crystal	symmetry	method	remark	energy of mixing ΔE_mix (reference states: Ag₂GaAlO₄ and Cu₂GaAlO₄, both in space group I4̄) [meV atom⁻¹]
CuAgGaAlO₄	I4̄	RPA@r²SCAN	doubtful: the cell and its end members may not have kept one structure	30.49